Computed values

Q: What does r2SCAN give for WC-type tungsten mononitride (+1.5% uniaxial strain along [0001])?
A: The strain averaged over the two transverse directions is -0.516 %.

Q: What does r2SCAN give for LuAu2 (P6/mmm) (+2.4% uniaxial strain along [0001])?
A: The strain averaged over the two transverse directions is -0.350 %.